DFT results

HCOO on CH$_{3}$-precovered Ru(0001) (5.9 CH$_{3}$/nm²) (1.02 nm² cell) was studied in rev-vdW-DF2, where its shortest O-Ru distance (adsorbate O, surface Ru) equals 2.13 Å, its O-C bond length of the adsorbed species equals 1.27 Å and its C-H bond length of the adsorbed species equals 1.11 Å.